Computed values

| Formula | Space group | Case | Theory | Remark | Result |
|---|---|---|---|---|---|
| TiNdLiO4 | #129 | - | r²SCAN | 4f moments left out | change of the cell's net moment with one Li atom removed 0.00 μB |
| NiMn3Hf2(02-21) surface | #166 | - | r²SCAN | - | surface energy 2.10 J/m2 |
| indium niobate | #13 | - | r²SCAN | - | density 6.22 g/cm³; energy above competing phases -54 meV/atom; cohesive energy 5.85 eV/atom |
| BiGa7Al24N32 | Cm | - | HSE06 with spin-orbit coupling | - | band gap with spin-orbit coupling in HSE06 2.63 eV; spin splitting at the valence edge in HSE06 0.000 meV; linear coefficient of the valence edge's spin splitting in HSE06 0.01 eV Å; share of Rashba's pattern in the valence edge's spins in HSE06 0.00 %; spin splitting at the conduction edge in HSE06 69 meV; linear coefficient of the conduction edge's spin splitting in HSE06 0.67 eV Å |
| Sc2Si3 | P-1 | - | r²SCAN | - | density 3.37 g/cm³; energy above competing phases 74 meV/atom; cohesive energy 5.03 eV/atom; states at Fermi level 0.43 per eV per atom |
| Hf4MgSr23O32 | #65 | - | HSE06 | - | computed band gap 5.11 eV |
| Ag4TeSe2 | #1 | - | HSE06 | - | computed least direct gap 0.90 eV |
| Ag16Hg8CrSn7Se8S24 | Cm | - | r²SCAN+rVV10 | - | density 5.90 g/cm³; energy above competing phases 51 meV/atom; cohesive energy 3.10 eV/atom |
| ordered AgIn0.5Ga0.5Te2 | #82 | - | r²SCAN | - | shear modulus 16 GPa; Young's modulus 42 GPa |
| Cu15LiCs16Se16 | #12 | - | HSEsol | - | net magnetic moment 0.00 μB/atom |
| Ti3SiN | #63 | - | LDA | - | shear modulus 123 GPa; Young's modulus 306 GPa |
| ordered Mg0.75Hg0.25O | #221 | - | r²SCAN | - | volume 11.1 Å³/atom |
| Nb3Ga2 | P4/mbm | (301) surface | r²SCAN | - | surface energy 2.49 J/m2 |
| CdLi2GeS4(230) surface | #31 | - | r²SCAN+rVV10 | - | surface energy 0.44 J/m2 |
| ordered GeSe0.25S0.75(-112) surface | #2 | - | r²SCAN+D4 | - | surface energy 0.32 J/m2 |
| LiTi2S4 | C2/m | - | r²SCAN | - | computed band gap 0.00 eV |